{"compound": "thermal ALD of Ru on Ru(0001) from Ru(2,3-dimethylbutadiene)(CO)3, followed by O3", "system": "doses: 10 Pa for 2 s then 100 Pa for 10 s, with 5 s purges, dmbd: 2,3-dimethylbutadiene", "method": "a mean-field microkinetic model on optB88-vdW//rev-vdW-DF2 (worse than guessing on published processes)", "remark": "this model missed its lab check; the model has no sink for the precursor's carbon, so any that stays limits growth; self-limited growth", "net number of Ru atoms deposited per unit area per cycle at 300 °C [atoms/nm²]": 3.4, "net number of Ru atoms deposited per unit area per cycle at 400 °C [atoms/nm²]": 3.7}